At the DD-r²SCAN level, the Hf-O pair (Hf_{Si}–Oᵢ) in α-quartz silica (most stable geometry for each charge state) (remark: the supercell may bias an open shell's anisotropy; not checked against measurements) shows a minimum principal component of the elastic dipole tensor, charge state -1, Fermi level at the valence band maximum (positive for expansion) of 2.0 eV, a middle of the three eigenvalues of the elastic dipole P, charge state q = -1, Fermi level pinned at the VBM, P > 0 for expansion of 8.2 eV and a maximum eigenvalue of the elastic dipole tensor Pij for q = -1 and EF = E_VBM (positive = expansive) of 11.7 eV.
According to TASK, an O vacancy with added H near the interface of orthorhombic Hf0.5Zr0.5O2(100) on amorphous Al2O3 (0.0 Å into the amorphous Al2O3 from interface 1) (remark: one site in one model; shallow levels aren't counted; the passivant doesn't stay bonded at the defect; its depth differs with its charge) has a stable charge state with the Fermi level at the VBM of orthorhombic Hf₀.₅Zr₀.₅O₂ of 3 e and a favored charge state at EF = EC of orthorhombic Hf₀.₅Zr₀.₅O₂ of -1 e.
According to LC-ωPBE-D3(BJ)/SMD//B3LYP-D4, the aqueous cleavage of the Si-Ge bond of SiH2(GeH3)-GeH3 (a cluster model of SiGe) by F⁻ with NH4⁺ (3 further explicit waters, etchant at 1 mol/L, its parts already together, associative path) (remark: this method missed its lab check; ωB97M-V's barriers for Ge and SiGe are far above those from measured etch rates) has a ΔG‡(25 °C, largest rise from reactants or any earlier minimum) of 101.7 kJ/mol and a per-bond log10 TST rate (rate in s⁻¹) for 1 M preassociated etchant at T = 25 °C of -5.0.
According to HSE06-D3(BJ) on r²SCAN+rVV10 geometries, a lone Ar atom on free-standing graphene missing two adjacent carbon atoms (TS geometry for crossing the membrane) (remark: bonds of the sheet break open; the top is a crossing of two spin states, not a saddle; the spin crossing may be too high) has a net spin magnetisation of 2 Bohr magnetons.
According to r²SCAN on r²SCAN+rVV10 geometries, a surface O atom (bonded to 2 Zr, and to Hf of the adsorbate; 0.2 Å below the adsorbate-free surface's top heavy atom) beside the adsorbed product of the step O-H* + O-Hf(NEtMe)3* → (O)2Hf(NEtMe)2* + HNEtMe (earlier: Hf(NEtMe)4 binds at O-H and loses NEtMe as HNEtMe) on hydroxylated monoclinic ZrO2(001), with 7.5 bridging OH per nm² (coverage 0.93 per nm²) (remark: the product may have lower forms) has a Bader effective charge of oxygen in the ground state of -1.30 e and a final-state Bader charge of O, including the core-hole charge of -0.80 e.
According to PBEsol on HSE06 geometries, a Pt substitutional on Ga (PtGa) in wurtzite gallium nitride (charge +1, spin 1, about Cs symmetry, nucleus: Ga with 4 N at 1.93 to 1.96 Å, 3.18 Å from the atom with the most spin, mean of 2 alike) (remark: the ground state is unsure; the isotropic part lacks core polarization) has a Fermi contact term for ⁶⁹Ga of 2.96 MHz and an anisotropic part (A∥ − a_iso)/2 of the ⁶⁹Ga hyperfine interaction of -1.49 MHz.
At the r²SCAN level, an O atom (bonded to 1 In and 3 Ga; 3.88 Å from the defect) at an O vacancy (charge +2; the missing O was bonded to 2 In and 2 Ga; nearest metals In at 2.0 Å, Ga at 2.3 Å, Ga at 2.4 Å, In at 2.5 Å and In at 3.5 Å) in indium gallium oxide (amorphous, 1 In per 2 Ga) (remark: not checked against measurements; a learned potential made the glass; without the cell's charged background, about 0.2 eV higher per unit of positive charge; with the core hole its sign may differ) shows an O 1s binding energy shift in the initial-state approximation, relative to the O mean in the pristine film of 0.41 eV and a ΔEB(O 1s, initial state) with respect to the same site in the defect-free cell of 0.20 eV.
At the r²SCAN level, an additional iridium atom in the amorphous La₂O₃ matrix (charge state +1, ground-state site in each structural model, averaged over models) (remark: this method missed its lab check; a learned potential made the glass) shows a dNN of Ir of 1.98 Å.
According to r²SCAN, Ge on Al's site next to a vacancy of O in alpha-Al2O3 (space group R-3c) (net spin 1 μB at charge -2 and 0 μB at charge -3) (remark: the same atoms are lower as another defect; a lower electronic state was found; such barriers missed their lab check, and real ones can be far lower) has a ΔEb for electron capture, q = -2 (classical, from potential energy curves along the configuration coordinate) of 0.04 eV and an electron capture barrier from Marcus theory (initial charge state -2) of 0.03 eV.
At the ωB97M-V//PBE0-D3(BJ) level, the gas-phase reaction WF6(NH3) → WF6 + NH3 (remark: this method missed its lab check) shows a ΔG_rxn at 298 K and 1 bar of 5 kJ/mol and a ΔG_rxn at 500 K and 1 bar of -25 kJ/mol.
At the HSE level, an O vacancy near the interface of amorphous La2O3 on amorphous HfO2 (0.4 Å into the amorphous HfO2 from interface 2, at a site bonded to 3 Hf + 1 La) (remark: one site in one model; the glass itself may hold the carrier; this method missed its lab check) shows a 0/-1 trap level above the valence band edge of amorphous La₂O₃ of 4.16 eV, an energy from the 0/-1 transition level up to the amorphous La₂O₃ CBM of 0.57 eV, a 0/-1 trap level above the valence band edge of amorphous HfO₂ of 4.90 eV and an energy from the 0/-1 transition level up to the amorphous HfO₂ CBM of 0.66 eV.
At the HSE06 ΔSCF on r²SCAN+rVV10 geometries level, an O atom (bonded to H and C; donating an H bond to O) of intact adsorbed acetylacetone (enol) on clean β-Ga₂O₃(010) surface (adsorbed at an areal density of 0.73/nm²) (remark: not checked against measurements; the surface is metastable, as it has a lower form; at best metastable, as a reacted form is lower; a bond of the surface opens) shows a core-level O 1s binding-energy shift relative to O bonded to H and C in gaseous Hacac of -1.32 eV.
At the r²SCAN+rVV10 level, 7.2 O per nm² adsorbed on fully Cl-capped Ge(111) (one Cl on every topmost Ge) (surface area of 1.25 nm² per cell) (remark: a rebuilt layer, which a real surface needn't reach; from a provisional projection) shows an initial mean ICOHP of intact Ge–Ge backbonds, surface Ge later bonded to 1 added O of -5.23 eV and a mean ICOHP of remaining germanium–germanium back bonds after the modification at surface Ge attached to 1 added O of -5.37 eV.
At the optB88-vdW on rev-vdW-DF2 geometries level, an ordered monolayer of the carboxylic acid C7H5F9O2 (R-COOH → RCOO* + ½ H2, R = 1H,1H,2H,2H-perfluorohexyl) on bare (0001)-oriented ruthenium surface (grafting density 3.17 molecules/nm², 2 per simulation cell) (remark: this kind of calculation missed its lab check; such changes were mostly too negative; noisy by about 0.05 eV) shows a work function difference (coated minus uncoated) of 0.59 eV.
At the r²SCAN on HSE06 geometries level, a Rh substitutional on Ti (RhTi) in tetragonal strontium titanate (space group I4/mcm) (charge +1, spin 1, about C1 symmetry, nucleus: Ti with 6 O at 1.85 to 2.14 Å, 3.99 Å from the atom with the most spin, mean of 2 alike) (remark: not checked against measurements; some of the distortion may be the host's own) shows a ⁴⁷Ti quadrupolar coupling constant of 21.4 MHz.
According to RPBE on rescaled r²SCAN geometries, a freestanding 1.24-nm-thick (111)-oriented thin film of titanium disilicide (space group Fddd) (axes labelled so that a is shortest and c longest, 20-layer slab, both surfaces Si-terminated, cut plane 0.28 Å above the next Si layer, 4.4 H atoms/nm² in an ordered overlayer on the upper surface, T = 300 K, transport along [11̄0]) (remark: not checked against measurements; for the clean film: partly reconstructed from the ideal cut) has a ballistic conductance relative to the clean film along the same crystal direction of 0.700.
According to r²SCAN, an O vacancy with added 2 F near the interface of amorphous SiO2 on amorphous InGaZnO4 (model 2) (2.3 Å into the amorphous InGaZnO4 from interface 1) (remark: one site in one model; the defect moves or rebonds away from this site; an unsure charge correction; a lower structure may be missing; not checked against measurements) has an E_bind (>0 if bound) with respect to 2 separate F_i at 7.0 Å inside a-InGaZnO₄, EF at the a-InGaZnO₄ valence-band maximum of 1.79 eV.
According to RPBE//rev-vdW-DF2, the reaction MoO(acac)2* → MoO(acac)* + acac* on Mo(111) (acac: acetylacetonate) (remark: the saddle has no imaginary mode on a rigid slab; the barrier may be far too high, as the path may not begin at the reactant's lowest pose; DFT didn't follow the whole path) has a barrier height from the adsorbed reactant to the transition state of 0.55 eV.
At the r²SCAN level, an O atom (neighbours Ga at 1.84 Å (which has 4 O), Zn at 2.04 Å (5 O), In at 2.15 Å (5 O), In at 2.50 Å (5 O); 2.38 Å from the defect) at an O vacancy with one H 4.3 Å away (charge +1; as H on metal; the missing O was bonded to 3 Ga and 1 Zn; the metals nearest to the vacant site are Ga at 2.1 Å, Zn at 2.2 Å, Ga at 2.4 Å, Ga at 2.5 Å and Ga at 3.1 Å) in low-density a-InGaZnO₄ model with ρ = 5.53 g·cm⁻³ (remark: such values missed their lab check; a learned potential made the glass; the structure isn't a minimum in HSE06) shows a C_Q(¹⁷O) of 3.63 MHz and an electric field gradient asymmetry parameter of 0.67.
According to r²SCAN, a Ga substitutional on Zn (GaZn) in sphalerite zinc selenide (charge state +1) has a distance of the gallium atom from its nominal lattice position of 0.00 Å.
According to HSE06 on r²SCAN geometries, an In atom (bonded to 5 O; 2.68 Å from the defect) at two interstitial H from a split H2 (charge 0; as one H on metal and a hydroxyl; the metals nearest to either H are Zn at 1.7 Å, Zn at 1.8 Å, In at 2.7 Å, Zn at 2.7 Å and Zn at 2.7 Å) in amorphous oxide with a metal composition of In:Ga:Zn = 5:1:6 (remark: such values missed their lab check, which had only other elements; a learned potential made the glass) has a ¹¹⁵In quadrupolar coupling constant C_Q of -199 MHz.
At the detailed balance with unit sticking on rev-vdW-DF2 level, BH₂OC(CF₃)(CHC(CF₃)(O)) on Ir(111) (remark: this method missed its lab check on binding energies; a bond is so stretched that an adsorbate may be little more than its pieces; a lower, chelated state may have been missed; some starts fell apart, so it may be short-lived) shows a log10(k_des/s⁻¹) at 200 °C of -5.5, a log10(k_des/s⁻¹) at 300 °C of -1.2 and a log10(k_des/s⁻¹) at 400 °C of 1.8.
According to r²SCAN, cleavage on the (111) plane of MgAl2O4 (space group Fd-3m) (spinel structure, cut between atomic planes 0.58 Å apart, with Mg outermost on one side and Al on the other) has a maximum atomic moment m_max at a rigid cleavage opening of 1.9 Å of 0.26 Bohr magnetons, a maximum atomic moment m_max at a rigid cleavage opening of 2.6 Å of 0.32 Bohr magnetons and a maximum atomic moment m_max at a rigid cleavage opening of 3.6 Å of 0.37 Bohr magnetons.
At the r²SCAN+rVV10 level, a tetragonal PbZr₀.₅Ti₀.₅O₃(001) thin film (space group P4mm) with vanadium (001) top and bottom electrodes shorted together (16 cation planes thick, ending in (Zr,Ti)O2 below and PbO above, ordered alloy, bcc V strained to fit the film, single domain, polarized away from the top interface, planes counted from the interface that the polarization points away from) (remark: not checked against measurements; the electrode is strained by up to 5.3%; an interface reacted) shows an average atoms-in-molecules (AIM) charge per cation in cation layer 7 of 1.40 e, an average atoms-in-molecules (AIM) charge per cation in cation layer 8 of 2.47 e, an average atoms-in-molecules (AIM) charge per cation in cation layer 9 of 1.40 e, an average atoms-in-molecules (AIM) charge per cation in cation layer 10 of 2.46 e, an average atoms-in-molecules (AIM) charge per cation in cation layer 11 of 1.40 e and an average atoms-in-molecules (AIM) charge per cation in cation layer 12 of 2.47 e.